We ran r²SCAN on an O atom (bonded to 1 In and 3 Ga; 3.57 Å from the defect) at interstitial H (charge -1; as H on metal; nearest metals In at 1.7 Å, Zn at 3.0 Å, Ga at 3.2 Å, Zn at 3.4 Å and Zn at 3.5 Å) in amorphous InGaZnO4 (cooled at 270 K/ps) (remark: such values missed their lab check; a learned potential made the glass; usually not the lowest form at this charge) and found that its ¹⁷O quadrupole coupling constant (C_Q) is 2.39 MHz and its quadrupolar asymmetry parameter ηQ is 0.43.